Relaxed structures from a DFT study of these cases:
- an O vacancy with added 2 H near the interface of Al2O3 on cation-terminated In0.5Ga0.5As(001)
- an O vacancy near the interface of Al2O3 on cation-terminated In0.5Ga0.5As(001)

They can include metastable forms and reference structures, such as a clean host or a free molecule. Learned potentials proposed many of the starting structures, and made any amorphous part.

A periodic cell (Al58As48Ga28H4In28O97, charge +2), relaxed in r2SCAN:
263
Lattice="11.849 0 0 0 11.7451 0 0.4268 0.5867 31.418" pbc="T T T"
In 6.543 5.644 0.028
In 0.509 0.081 0.125
Ga 9.085 3.115 0.087
O 7.92 10.613 0.136
Ga 2.691 3.309 0.249
In 11.438 6.617 0.309
In 6.156 0.063 0.453
Ga 2.949 9.161 0.89
Ga 9.002 9.285 0.871
As 4.399 4.756 1.508
As 7.659 1.817 1.663
As 10.261 4.703 1.65
As 1.713 1.686 1.844
As 7.553 7.485 1.752
As 1.567 7.474 1.851
As 10.571 10.787 1.911
As 4.453 10.646 2.014
In 0.07 3.241 3.122
In 5.944 3.292 3.077
Ga 9.044 0.392 3.237
Ga 3.128 6.094 3.2
Ga 8.906 6.087 3.241
In 6.031 8.986 3.296
In 0.115 9.129 3.341
Ga 3.042 0.369 3.407
As 1.71 4.656 4.64
As 7.662 10.569 4.635
As 4.488 1.831 4.724
As 10.334 1.871 4.719
As 7.54 4.658 4.693
As 4.359 7.618 4.734
As 10.315 7.591 4.678
As 1.714 10.579 4.802
In 6.066 0.285 6.135
In 0.122 6.159 6.116
Ga 8.989 9.106 6.133
In 11.918 0.349 6.164
Ga 3.066 3.25 6.161
Ga 8.949 3.27 6.18
In 6.008 6.175 6.17
Ga 3.057 9.115 6.228
As 1.694 1.798 7.637
As 7.619 1.778 7.64
As 4.409 4.717 7.639
As 10.344 4.733 7.622
As 1.672 7.641 7.64
As 7.611 7.67 7.625
As 4.439 10.606 7.638
As 10.33 10.59 7.611
Ga 3.058 0.326 9.087
Ga 8.987 0.315 9.082
In 6.026 3.265 9.091
In 11.933 3.261 9.096
Ga 3.051 6.186 9.076
Ga 8.996 6.213 9.077
In 6.02 9.14 9.101
In 11.918 9.128 9.079
As 4.421 7.638 10.546
As 1.657 10.609 10.547
As 4.428 1.804 10.556
As 10.346 1.778 10.571
As 1.67 4.766 10.553
As 7.628 4.757 10.559
As 10.344 7.664 10.585
As 7.615 10.618 10.563
Ga 3.016 9.1 11.939
In 6.067 0.391 12.026
Ga 3.053 3.299 11.956
Ga 9.003 3.289 12.001
In 6.053 6.235 12.044
Ga 8.957 9.138 12.004
In 11.922 0.311 12.064
In 11.961 6.223 12.069
As 4.403 10.574 13.331
As 1.696 1.871 13.432
As 7.646 1.886 13.524
As 10.371 4.722 13.521
As 4.411 4.756 13.461
As 10.266 10.583 13.516
As 1.7 7.718 13.556
As 7.636 7.712 13.557
Ga 3.064 0.305 14.714
Ga 3.083 6.196 14.947
In 5.947 9.222 14.899
Ga 8.957 0.365 14.973
In 5.98 3.325 14.959
In 11.99 3.281 15.004
Ga 9.01 6.184 14.968
In 11.818 9.093 14.995
As 1.562 10.806 16.204
As 4.485 1.598 16.253
As 10.452 1.706 16.449
As 7.332 10.864 16.433
As 1.776 4.758 16.463
As 7.615 4.764 16.464
As 4.491 7.685 16.451
As 10.393 7.519 16.593
Ga 2.787 9.127 17.4
Ga 8.809 9.207 17.386
Ga 3.067 2.979 17.606
Ga 9.055 3.195 17.767
In 6.513 6.72 17.817
In 0.427 0.573 18.077
In 0.396 6.176 18.214
O 1.518 7.947 18.164
In 5.999 0.872 18.337
H 7.675 8.166 18.266
H 9.062 11.417 18.297
O 1.661 2.204 18.636
O 9.477 10.599 18.615
O 8.027 1.86 18.673
H 9.854 4.048 18.81
O 4.43 3.269 18.881
O 2.566 10.097 19.074
O 4.141 0.732 19.562
O 3.503 5.846 19.578
Al 1.32 8.893 19.616
Al 4.83 4.769 19.712
O 0.759 4.716 19.778
O 6.187 5.969 19.765
O 11.562 9.432 19.959
O 5.288 10.03 20.014
Al 1.227 3.067 20.093
Al 3.752 10.851 20.137
O 11.683 11.924 20.064
Al 10.339 10.737 20.194
Al 8.216 1.694 20.42
O 11.741 7.028 20.415
Al 4.393 2.213 20.588
O 6.485 1.423 20.695
O 11.528 2.608 20.851
O 2.309 8.266 20.947
Al 3.131 6.741 20.965
O 9.342 0.46 21.058
O 2.746 3.089 21.123
O 5.367 3.757 21.087
Al 6.542 9.855 21.093
Al 0.41 5.609 21.237
O 8.618 3.219 21.347
Al 10.979 8.368 21.334
O 9.473 9.552 21.29
Al 6.197 6.707 21.39
O 7.105 8.25 21.416
Al 11.522 0.964 21.716
O 3.031 10.655 21.812
Al 10.344 3.358 21.958
Al 6.923 3.764 21.952
O 2.062 5.7 22.024
O 4.552 6.876 21.999
O 7.113 11.104 22.112
O 4.362 1.153 22.15
O 10.967 4.97 22.277
O 1.321 1.053 22.414
O 6.986 5.486 22.399
Al 6.073 0.848 22.462
O 9.915 7.384 22.459
Al 2.128 9.208 22.476
Al 2.832 4.124 22.575
Al 8.543 8.486 22.575
O 0.321 8.964 22.567
Al 9.03 11.31 22.745
O 10.922 11.359 22.842
Al 2.903 12.131 22.845
O 6.697 2.485 23.109
O 10.947 2.251 23.213
O 4.177 4.688 23.557
Al 10.267 6.071 23.573
O 2.919 8.105 23.644
O 1.482 3.751 23.683
O 8.78 9.838 23.737
Al 3.813 6.545 23.771
Al 11.803 10.187 23.822
O 8.839 0.972 23.861
Al 1.092 2.03 23.899
O 7.649 7.656 23.92
Al 7.23 5.985 24.118
O 1.772 10.314 24.087
O 8.938 5.154 24.252
O 6.147 12.152 24.329
O 2.81 1.31 24.382
Al 7.358 1.662 24.502
O 11.761 6.384 24.486
O 5.311 6.737 24.701
Al 1.14 5.132 24.813
Al 10.26 1.624 24.913
Al 2.427 8.979 25.115
O 12.051 1.357 25.228
Al 4.986 4.628 25.215
O 6.759 4.667 25.19
O 2.68 5.862 25.198
Al 8.237 8.893 25.16
O 11.057 9.553 25.274
O 6.392 9.512 25.358
O 9.533 7.523 25.573
Al 8.539 4.088 25.706
O 10.269 3.331 25.774
Al 11.434 7.776 25.774
Al 6.079 11.188 25.832
Al 3.714 1.434 25.918
O 7.903 2.431 25.923
O 4.6 3.014 25.94
Al 5.433 8.124 25.873
O 1.287 8.284 26.235
O 3.767 8.701 26.209
O 9.738 12.198 26.263
O 1.045 4.279 26.354
O 4.568 11.748 26.512
O 8.615 9.661 26.734
Al 10.301 10.483 26.738
Al 0.737 1.006 26.855
O 4.526 5.339 26.89
O 2.389 1.462 27.124
Al 11.414 3.632 27.129
Al 2.641 5.056 27.063
O 11.17 6.528 27.09
Al 9.405 6.609 27.086
O 6.589 7.428 27.056
O 12.101 11.14 27.104
O 8.695 5.02 27.23
O 6.951 12.018 27.173
Al 8.454 1.248 27.365
Al 2.634 8.06 27.62
Al 4.868 3.637 27.733
O 11.535 2.019 27.873
O 1.937 6.416 27.987
Al 5.599 6.32 28.134
Al 7.637 8.801 28.068
O 3.126 3.768 28.227
O 10.845 9.395 28.216
O 4.926 2.041 28.411
O 4.184 7.527 28.431
O 6.054 9.68 28.415
Al 5.443 12.053 28.357
O 8.625 2.653 28.464
O 6.234 4.613 28.484
Al 12.133 6.166 28.498
O 8.875 7.431 28.485
Al 0.396 10.342 28.644
Al 7.968 4.219 28.726
O 11.751 4.455 28.715
O 1.998 9.482 28.703
Al 3.095 1.911 28.771
O 9.279 12.048 28.82
O 3.732 11.868 29.142
Al 10.674 1.285 29.279
Al 5.211 8.549 29.444
Al 10.003 8.444 29.485
O 8.452 9.489 29.528
O 6.236 7.119 29.726
O 11.451 7.162 29.708
Al 3.049 10.446 29.787
Al 8.118 11.153 29.804
O 11.807 11.683 29.762
O 6.548 11.993 29.821
O 1.712 2.081 29.909
Al 0.643 3.494 30.053
O 8.327 4.744 30.425
O 10.887 2.623 30.556
O 4.21 9.362 30.604
H 4.132 3.215 30.684
O 1.512 4.624 31.06
O 10.477 8.817 31.19
O 2.17 10.755 31.27

A periodic cell (Al58As48Ga28H4In28O97), relaxed in r2SCAN:
263
Lattice="11.849 0 0 0 11.7451 0 0.4268 0.5867 31.418" pbc="T T T"
In 6.542 5.628 0.029
In 0.459 0.105 0.095
Ga 9.093 3.123 0.1
O 7.911 10.621 0.117
Ga 2.673 3.294 0.229
In 11.438 6.622 0.295
In 6.154 0.075 0.447
Ga 2.926 9.184 0.889
Ga 8.993 9.293 0.851
As 4.406 4.729 1.499
As 10.279 4.702 1.65
As 7.671 1.81 1.666
As 7.567 7.471 1.738
As 1.714 1.665 1.826
As 1.575 7.465 1.835
As 10.572 10.774 1.903
As 4.464 10.637 2.008
In 0.089 3.226 3.11
In 5.955 3.278 3.078
Ga 9.057 0.373 3.233
Ga 3.147 6.077 3.179
Ga 8.922 6.076 3.234
In 6.043 8.967 3.279
In 0.122 9.116 3.329
Ga 3.052 0.355 3.394
As 1.742 4.629 4.617
As 7.69 10.533 4.612
As 4.512 1.798 4.712
As 10.365 1.841 4.702
As 7.569 4.632 4.682
As 4.386 7.586 4.715
As 10.342 7.563 4.666
As 1.739 10.55 4.785
In 6.1 0.243 6.115
Ga 3.096 3.22 6.148
In 0.158 6.124 6.098
Ga 9.017 9.073 6.122
In 0.101 0.319 6.158
Ga 8.985 3.234 6.166
In 6.037 6.145 6.164
Ga 3.089 9.08 6.212
As 7.666 1.722 7.607
As 1.74 1.758 7.617
As 4.45 4.67 7.621
As 10.398 4.68 7.593
As 1.719 7.59 7.614
As 7.653 7.628 7.606
As 4.497 10.549 7.611
As 10.371 10.543 7.59
Ga 9.049 6.156 9.046
Ga 3.127 0.281 9.056
Ga 9.033 0.265 9.072
In 0.134 3.216 9.096
In 6.073 3.2 9.064
Ga 3.098 6.138 9.069
In 6.065 9.081 9.106
In 11.964 9.072 9.056
As 4.492 1.743 10.535
As 10.402 1.717 10.548
As 1.736 4.708 10.545
As 7.694 4.679 10.498
As 4.485 7.556 10.54
As 10.407 7.585 10.545
As 1.75 10.535 10.473
As 7.67 10.561 10.546
Ga 3.088 9.047 11.923
In 0.191 0.244 11.985
In 6.126 0.328 12.032
Ga 3.134 3.247 11.962
Ga 9.048 3.23 11.986
In 6.118 6.106 12.022
Ga 9.021 9.054 11.97
In 0.171 6.158 12.068
As 4.457 10.509 13.318
As 1.784 1.78 13.383
As 10.422 10.485 13.388
As 7.709 1.829 13.504
As 4.53 4.636 13.494
As 10.428 4.648 13.498
As 1.784 7.648 13.525
As 7.696 7.594 13.483
Ga 3.175 0.28 14.747
In 6.039 9.124 14.836
Ga 9.107 11.996 14.82
In 12.048 3.155 14.944
Ga 3.209 6.155 14.924
Ga 9.05 6.104 14.955
In 11.899 9.025 14.971
In 6.017 3.136 15.091
As 1.621 10.75 16.184
As 7.511 10.771 16.176
As 1.919 4.602 16.33
As 4.602 1.344 16.412
As 10.539 1.589 16.377
As 7.682 4.695 16.468
As 4.514 7.692 16.47
As 10.468 7.444 16.551
Ga 8.897 9.191 17.304
Ga 2.734 9.083 17.506
Ga 3.117 2.809 17.601
Ga 9.267 3.176 17.733
In 6.551 6.665 17.794
In 0.529 6.002 18.003
In 0.491 0.474 18.104
O 1.489 7.847 18.203
H 7.731 8.131 18.159
H 8.942 11.404 18.296
H 10.234 4.192 18.46
O 1.597 2.22 18.608
O 9.445 10.62 18.581
In 6.144 11.966 18.603
O 8.375 1.946 18.758
O 4.325 3.314 18.927
O 2.333 10.07 19.122
O 3.456 5.976 19.582
O 3.976 0.698 19.703
Al 4.724 4.831 19.729
Al 1.144 8.704 19.701
O 0.74 4.783 19.754
O 6.139 5.98 19.751
O 11.42 9.442 19.92
Al 1.154 3.099 20.063
O 11.672 11.937 20.088
O 4.94 9.792 20.231
Al 3.533 10.811 20.211
Al 10.283 10.8 20.165
Al 8.332 1.831 20.468
O 11.887 7.205 20.538
Al 4.262 2.261 20.561
O 11.473 2.659 20.849
O 6.624 1.872 20.941
Al 6.464 9.986 20.919
Al 3.173 6.862 21.001
O 2.308 8.356 21.023
O 9.41 0.553 21.137
O 2.625 3.105 21.128
O 5.121 3.871 21.176
Al 0.487 5.703 21.22
O 7.082 8.354 21.34
O 8.677 3.343 21.42
Al 6.202 6.763 21.371
Al 10.924 8.476 21.391
O 9.446 9.71 21.385
Al 11.438 1.006 21.727
Al 6.806 3.661 21.864
O 2.9 10.75 21.912
Al 10.361 3.469 21.987
O 2.12 5.757 22.032
O 4.576 6.934 22.047
O 7.029 11.216 22.025
O 4.362 1.275 22.178
O 11.028 5.078 22.25
O 6.965 5.463 22.326
O 1.251 1.118 22.429
O 9.84 7.464 22.446
Al 6.073 0.986 22.501
Al 2.072 9.28 22.548
Al 2.868 4.159 22.554
Al 8.443 8.577 22.554
O 12.109 9.086 22.599
Al 2.877 0.536 22.812
Al 8.984 11.355 22.753
O 10.87 11.471 23
O 10.943 2.354 23.246
O 6.601 2.652 23.287
Al 10.28 6.143 23.524
O 4.138 4.745 23.621
O 1.48 3.823 23.673
O 2.859 8.136 23.693
Al 3.774 6.584 23.782
O 8.651 9.898 23.765
O 8.773 1.06 23.866
Al 1.027 2.115 23.888
O 7.585 7.661 23.884
Al 11.766 10.263 23.901
Al 7.322 5.946 24.005
O 8.992 5.165 24.213
O 1.699 10.322 24.211
O 6.141 12.192 24.346
O 2.777 1.395 24.378
O 11.738 6.451 24.491
Al 7.308 1.74 24.568
Al 1.114 5.177 24.812
O 5.212 6.758 24.781
Al 10.243 1.63 24.872
O 12.031 1.404 25.236
Al 5.016 4.729 25.224
O 6.801 4.774 25.212
Al 8.165 8.897 25.163
Al 2.372 8.99 25.175
O 2.629 5.908 25.268
O 10.983 9.564 25.309
O 6.332 9.519 25.392
O 9.46 7.533 25.582
Al 8.531 4.119 25.694
O 10.223 3.328 25.775
Al 11.386 7.805 25.792
Al 6.049 11.212 25.821
Al 3.7 1.495 25.896
O 4.616 3.071 25.945
Al 5.37 8.134 25.913
O 7.838 2.488 26.016
O 9.7 12.215 26.241
O 1.23 8.3 26.299
O 3.713 8.736 26.277
O 0.993 4.307 26.351
O 4.549 11.801 26.51
Al 0.718 1.026 26.848
O 8.561 9.665 26.75
Al 10.239 10.502 26.755
O 4.519 5.366 26.935
Al 2.615 5.087 27.048
O 2.373 1.484 27.114
Al 11.374 3.639 27.115
O 11.123 6.548 27.092
Al 9.36 6.617 27.088
O 6.548 7.456 27.101
O 12.055 11.168 27.113
O 6.925 12.028 27.18
O 8.708 5.005 27.25
Al 8.433 1.256 27.353
Al 4.854 3.659 27.725
Al 2.588 8.071 27.659
O 11.518 2.037 27.875
O 1.906 6.42 28.022
Al 7.599 8.799 28.079
O 3.099 3.784 28.212
Al 5.58 6.323 28.163
O 10.804 9.411 28.232
Al 5.414 12.078 28.346
O 4.906 2.068 28.423
O 8.73 2.627 28.528
O 6.252 4.603 28.491
Al 12.094 6.168 28.484
O 8.84 7.425 28.499
O 4.146 7.536 28.473
O 6.034 9.699 28.462
Al 7.989 4.193 28.73
O 11.711 4.461 28.712
O 1.944 9.507 28.736
Al 12.192 10.379 28.654
Al 3.074 1.932 28.753
O 9.244 12.002 28.779
O 3.709 11.885 29.136
Al 10.57 1.346 29.247
Al 9.976 8.44 29.486
Al 5.181 8.557 29.466
O 8.417 9.469 29.554
O 11.411 7.15 29.707
O 6.199 7.118 29.759
Al 3.018 10.471 29.789
Al 8.077 11.14 29.783
O 11.735 11.73 29.76
O 6.528 12.022 29.818
O 1.703 2.095 29.905
Al 0.624 3.502 30.032
O 8.327 4.731 30.432
O 10.876 2.635 30.57
O 4.179 9.386 30.612
H 4.125 3.228 30.663
O 1.494 4.62 31.057
O 10.479 8.826 31.184
O 2.148 10.788 31.278

A periodic cell (Al58As48Ga28H4In28O97), relaxed in r2SCAN:
263
Lattice="11.849 0 0 0 11.7451 0 0.4268 0.5867 31.418" pbc="T T T"
In 6.537 5.624 0.038
In 0.485 0.095 0.112
Ga 9.081 3.109 0.089
O 7.894 10.607 0.144
Ga 2.682 3.289 0.244
In 11.439 6.596 0.309
In 6.138 0.059 0.464
Ga 2.925 9.16 0.89
Ga 8.98 9.272 0.865
As 4.404 4.715 1.513
As 7.667 1.792 1.667
As 10.269 4.675 1.652
As 1.718 1.656 1.841
As 1.573 7.445 1.843
As 7.556 7.451 1.758
As 10.569 10.754 1.906
As 4.455 10.608 2.024
In 0.07 3.197 3.13
In 5.948 3.249 3.088
Ga 9.047 0.343 3.241
Ga 8.911 6.042 3.246
Ga 3.133 6.052 3.199
In 6.029 8.939 3.306
In 0.108 9.087 3.338
Ga 3.04 0.322 3.411
As 1.726 4.598 4.636
As 7.679 10.503 4.635
As 4.503 1.765 4.724
As 10.35 1.805 4.721
As 7.559 4.595 4.696
As 10.335 7.522 4.675
As 4.372 7.551 4.739
As 1.725 10.513 4.8
In 6.077 0.207 6.143
In 0.137 6.084 6.128
Ga 9.003 9.019 6.137
In 11.929 0.272 6.177
Ga 3.079 3.176 6.164
Ga 8.963 3.189 6.19
In 6.019 6.097 6.183
Ga 3.066 9.039 6.236
As 1.722 1.708 7.633
As 7.646 1.678 7.641
As 4.433 4.62 7.641
As 10.375 4.633 7.62
As 1.697 7.548 7.646
As 7.639 7.571 7.624
As 4.468 10.507 7.637
As 10.36 10.479 7.605
Ga 3.087 0.226 9.093
Ga 9.008 0.182 9.084
In 6.045 3.154 9.104
In 11.957 3.155 9.112
Ga 3.078 6.082 9.093
Ga 9.021 6.096 9.087
In 6.043 9.026 9.113
In 11.942 9.022 9.107
As 10.394 1.614 10.546
As 1.718 10.487 10.544
As 4.464 1.678 10.563
As 1.707 4.647 10.557
As 7.668 4.619 10.553
As 4.469 7.508 10.554
As 10.367 7.54 10.585
As 7.643 10.487 10.567
Ga 9.022 3.084 11.978
Ga 3.098 3.181 11.979
Ga 3.08 8.981 11.964
Ga 8.968 8.986 12.033
In 6.084 0.237 12.053
In 6.107 6.098 12.066
In 11.99 6.099 12.081
In 11.978 11.913 12.076
As 1.77 1.709 13.438
As 10.406 4.507 13.429
As 4.471 10.414 13.395
As 7.686 1.69 13.531
As 4.486 4.599 13.47
As 1.75 7.596 13.53
As 10.326 10.427 13.493
As 7.659 7.564 13.589
Ga 3.117 11.889 14.782
Ga 9.015 5.89 14.897
Ga 3.201 6.133 14.925
In 6.025 3.117 14.998
In 12.016 3.112 14.967
In 11.854 8.94 15.003
In 6.007 9.086 15.045
Ga 9.009 11.893 15.001
As 1.571 10.674 16.247
As 1.907 4.574 16.321
As 4.565 1.39 16.355
As 10.458 1.583 16.414
As 10.455 7.202 16.391
As 7.566 4.624 16.454
As 7.582 10.585 16.537
As 4.498 7.533 16.551
Ga 8.746 8.545 17.532
Ga 2.785 9.008 17.501
Ga 3.128 2.858 17.611
Ga 9.057 3.116 17.701
In 6.809 6.826 17.819
In 0.505 6.028 17.929
In 0.441 0.55 18.053
O 1.438 7.879 18.218
In 6.041 0.639 18.521
O 1.613 2.244 18.619
H 8.148 10.744 18.636
O 8.047 1.877 18.691
H 9.957 3.978 18.659
O 4.402 3.347 18.882
H 9.483 8.888 18.853
O 2.588 9.994 19.138
O 4.013 0.816 19.587
O 3.503 5.924 19.591
O 8.305 10.843 19.6
O 0.718 4.837 19.729
Al 4.857 4.873 19.66
Al 1.15 8.749 19.715
O 6.2 6.077 19.751
O 5.496 10.418 19.873
O 11.447 9.572 19.987
O 11.449 12.023 19.951
Al 1.195 3.164 20.054
Al 3.775 10.884 20.119
Al 10.122 10.826 20.2
Al 8.243 1.758 20.43
Al 4.364 2.312 20.55
O 11.866 7.281 20.561
O 6.491 1.472 20.664
Al 6.987 10.152 20.732
O 11.524 2.702 20.848
O 5.365 3.844 21.049
Al 3.165 6.826 20.977
O 2.335 8.339 21.01
O 2.706 3.171 21.103
Al 0.43 5.749 21.195
O 9.453 0.704 21.266
O 8.608 3.34 21.317
Al 6.241 6.883 21.342
O 7.146 8.449 21.347
Al 10.953 8.547 21.447
O 9.509 9.771 21.537
Al 11.393 1.026 21.683
O 3.083 10.733 21.831
Al 10.336 3.465 21.93
Al 6.915 3.872 21.912
O 2.077 5.774 22.018
O 4.59 6.981 22.006
O 4.379 1.286 22.138
O 7.203 11.224 22.123
O 10.958 5.096 22.212
Al 6.092 0.905 22.424
O 1.261 1.095 22.351
O 6.992 5.606 22.363
O 9.863 7.519 22.5
Al 2.159 9.305 22.507
Al 2.819 4.193 22.553
Al 8.468 8.633 22.642
O 0.342 9.126 22.614
Al 2.9 0.522 22.763
Al 9.03 11.395 22.846
O 10.922 11.511 23.033
O 6.705 2.577 23.073
O 10.943 2.392 23.229
O 4.166 4.764 23.539
Al 10.262 6.155 23.531
O 1.466 3.822 23.663
Al 3.822 6.616 23.739
O 2.916 8.164 23.678
Al 1.017 2.101 23.828
O 8.813 1.088 23.934
O 7.592 7.738 23.949
O 8.721 9.941 23.869
Al 11.839 10.306 23.905
Al 7.243 6.047 24.083
O 8.947 5.227 24.243
O 1.799 10.38 24.166
O 6.123 0.503 24.324
O 2.774 1.401 24.326
Al 7.313 1.779 24.503
O 11.742 6.446 24.482
O 5.277 6.777 24.736
Al 1.125 5.186 24.801
Al 10.26 1.672 24.897
Al 2.424 9.025 25.15
O 12.049 1.434 25.22
Al 4.973 4.721 25.198
O 6.755 4.734 25.158
O 2.673 5.889 25.218
Al 8.197 8.946 25.224
O 11.056 9.598 25.313
O 6.36 9.57 25.42
O 9.499 7.583 25.607
Al 8.52 4.144 25.694
O 10.229 3.367 25.788
Al 11.416 7.825 25.78
Al 6.058 11.265 25.806
Al 3.688 1.498 25.857
O 4.583 3.082 25.916
Al 5.415 8.165 25.899
O 7.827 2.509 25.971
O 9.738 0.503 26.28
O 1.012 4.332 26.347
O 1.278 8.312 26.259
O 3.755 8.74 26.256
O 4.55 11.824 26.491
Al 0.732 1.055 26.835
O 8.601 9.702 26.797
Al 10.282 10.526 26.757
O 4.527 5.385 26.905
Al 2.629 5.096 27.038
O 2.385 1.508 27.097
Al 11.393 3.665 27.12
Al 9.391 6.644 27.095
O 11.155 6.563 27.09
O 6.581 7.466 27.082
O 12.096 11.191 27.112
O 8.679 5.055 27.234
O 6.931 12.056 27.18
Al 8.438 1.287 27.352
Al 2.625 8.086 27.638
Al 4.859 3.676 27.707
O 11.536 2.058 27.873
O 1.933 6.44 27.997
Al 5.595 6.342 28.146
Al 7.636 8.82 28.107
O 3.111 3.804 28.206
O 10.848 9.428 28.235
Al 5.434 12.111 28.348
O 4.918 2.091 28.411
O 8.68 2.674 28.482
O 6.239 4.629 28.48
Al 12.126 6.188 28.484
O 8.874 7.445 28.514
O 4.175 7.549 28.46
O 6.071 9.695 28.483
Al 0.394 10.386 28.644
Al 3.086 1.949 28.743
Al 7.973 4.231 28.721
O 11.735 4.482 28.716
O 1.993 9.518 28.714
O 9.255 12.058 28.818
O 3.73 11.901 29.131
Al 10.635 1.326 29.256
Al 10.014 8.461 29.496
Al 5.207 8.558 29.474
O 8.465 9.5 29.566
O 11.46 7.178 29.709
O 6.223 7.119 29.753
Al 3.054 10.48 29.787
Al 8.096 11.165 29.804
O 11.78 11.722 29.761
O 6.537 12.035 29.825
O 1.712 2.102 29.895
Al 0.636 3.508 30.037
O 8.321 4.739 30.43
O 10.884 2.637 30.557
O 4.199 9.385 30.615
H 4.123 3.211 30.672
O 1.505 4.619 31.068
O 10.479 8.803 31.209
O 2.167 10.779 31.27
